Calculated properties

Q: What does LAK on r2SCAN geometries give for an H atom (of a hydroxyl; nearest O at 0.975 and 1.85 Å; its O has Zn at 2.03 Å (which has 4 O), In at 2.22 Å (5 O), Ga at 2.27 Å (5 O)) at interstitial H (charge +1; as a hydroxyl; nearest metals Zn at 2.2 Å, Zn at 2.4 Å, In at 2.6 Å, Zn at 2.6 Å and Ga at 2.9 Å) in amorphous In-Ga-Zn-O (In:Ga:Zn = 1:3:2) (remark: such values missed their lab check, which had only other elements; a learned potential made the glass)?
A: The ²H quadrupole coupling constant C_Q is 0.256 MHz and the EFG asymmetry parameter η is 0.08.

Task: estimate the hybrid DFT (HSE06) result for Sc,W-codoped polar orthorhombic ZrO₂ (Pca2₁) with 12.5% Sc and 6.25% W on the cation sites (zero stress, one Zr₂₆Sc₄W₂O₆₄ special quasirandom structure (SQS)) (remark: not checked against measurements).
Answer: unit-cell parameter a 5.274 Å, b-axis lattice constant 5.039 Å and c-axis length 5.071 Å

Q: What does r2SCAN+rVV10 give for a (111) superlattice of perovskite CaTiO3 and CaHfO3 (2 and 2 cation planes in turn, stress-free, space group Pc) (remark: not checked against measurements)?
A: The O-projected weight of the valence band edge is 0.93, the fraction of Ti character at the bottom of the conduction band is 0.84, the fraction of Hf character at the bottom of the conduction band is 0.07 and the fraction of O character at the bottom of the conduction band is 0.07.

Q: What does binary-encounter-Bethe (BEB) theory on Hartree-Fock orbitals with an ωB97M-V threshold give for gaseous SeHBr (name: bromohydridoselenium) (remark: this method missed its lab check)?
A: The maximum total electron-impact ionization cross section is 8.61 Å².

Q: What does hybrid DFT (HSE06) give for C on Mo's site in 2H-MoS2 in P63/mmc (remark: a charge may not be stable)?
A: The transition level ε(-/2-) measured down from the CBM is 0.18 eV.

Task: estimate the hybrid DFT (HSE06) result for Mg on Ge's site in alpha-quartz GeO2 in P3121 (charge +2, spin 2, about C1 symmetry, nucleus: O with 1 Ge at 1.80 Å, with the most spin) (remark: a lower, rearranged state exists; the ground state is unsure).
Answer: a_iso(¹⁷O) -16.4 MHz, anisotropic ¹⁷O hyperfine coupling constant b (A∥ = a + 2b) -33.2 MHz, ¹⁷O quadrupole coupling constant -14.5 MHz, EFG asymmetry parameter η 0.82, Voronoi spin population of the atom 1.041 electrons and s contribution to the site's PAW-sphere spin magnetisation 0.016 electrons

Task: estimate the DFT (r2SCAN) result for an O atom (bonded to 3 In and 1 Zn; 3.31 Å from the defect) at an O vacancy with one H 2.5 Å away (charge -1; as H on metal; the missing O was bonded to 1 In and 3 Zn; the metals nearest to the vacant site are Zn at 1.5 Å, Zn at 1.7 Å, In at 2.1 Å, Zn at 2.1 Å and Zn at 3.1 Å) in amorphous ternary oxide containing indium and zinc in a mole ratio of 1 to 3 (remark: not checked against measurements; a learned potential made the glass; it may ionize in a larger cell; metals trap two of the electrons, and in HSE06 such forms are almost never as stable as charge +1; without the cell's charged background, about 0.2 eV higher per unit of positive charge; with the core hole its sign may differ).
Answer: initial-state contribution to the O 1s binding energy shift from the average over O atoms in the defect-free film 0.12 eV and initial-state O 1s core-level binding energy shift relative to the same atom in the defect-free structure -0.02 eV

Q: What does optB88-vdW//rev-vdW-DF2 give for 1,3-CHD* → cyclo[CH₂CHCHCHCHCH]* + H* on the Rh(100) surface (chd: 1,3-cyclohexadiene) (remark: not checked against measurements)?
A: The surface reaction energy ΔE, each adsorbate in its own cell is -0.59 eV.